## Hg4ZnSeTe4 in I-4m2, -1% biaxial strain in the (001) plane
r²SCAN results
strain perpendicular to the (001) plane: 1.341 %

## Pt6 Sb1 Zn1 in #123, biaxial ε$_{∥}$ = +2.4%, (001) plane
r²SCAN results
strain perpendicular to the (001) plane: -3.135 %

## Cr2 Mo1 N2 Nb1 in #99, biaxial ε$_{∥}$ = -1%, (001) plane
r²SCAN results
strain perpendicular to the (001) plane: 0.553 %

## In2SnS in I-42d, +4.5% biaxial strain in the (001) plane
r²SCAN results
strain perpendicular to the (001) plane: -5.311 %

## Bi4 Hf5 in #87, biaxial ε$_{∥}$ = -0.8%, (001) plane
r²SCAN results
strain perpendicular to the (001) plane: 0.819 %

## stannite-type Cu$_{2}$HgSnSe$_{4}$, biaxial ε$_{∥}$ = -1%, (001) plane
r²SCAN results
strain perpendicular to the (001) plane: 1.342 %

## Hf5Os4Co in P4/mmm, +1.5% biaxial strain in the (001) plane
GGA-PBEsol results
strain perpendicular to the (001) plane: -0.917 %

## Mo2 Si2 V1 in #127, biaxial ε$_{∥}$ = -2.4%, (001) plane
r²SCAN results
strain perpendicular to the (001) plane: 2.811 %

## Al1 Mo6 Nb1 in #123, biaxial ε$_{∥}$ = +4.5%, (001) plane
r²SCAN results
strain perpendicular to the (001) plane: -4.256 %

## K3Mg2F7 in I4/mmm, -3% biaxial strain in the (001) plane
r²SCAN results
strain perpendicular to the (001) plane: 1.874 %

## Hg1 O6 Ta2 in #136, biaxial ε$_{∥}$ = +1.5%, (001) plane
HSE results
strain perpendicular to the (001) plane: -1.381 %

## Co6 Ge1 V1 in #123, biaxial ε$_{∥}$ = -0.5%, (001) plane
GGA-PBEsol results
strain perpendicular to the (001) plane: 0.703 %

## Co3 Fe3 Mn1 Pt1 in #99, biaxial ε$_{∥}$ = -1%, (001) plane
GGA-PBEsol results
remark: not the ground state
strain perpendicular to the (001) plane: 1.164 %

## VCrFe4Pt18 in I4/mmm, -1.6% biaxial strain in the (001) plane
GGA-PBEsol results
remark: not the ground state
strain perpendicular to the (001) plane: 1.784 %

## Mg3Lu4Al in P4/mmm, +2.4% biaxial strain in the (001) plane
r²SCAN results
strain perpendicular to the (001) plane: -2.542 %

## Hg2 Mg1 Te4 Zn1 in #121, biaxial ε$_{∥}$ = +2%, (001) plane
HSE results
strain perpendicular to the (001) plane: -2.622 %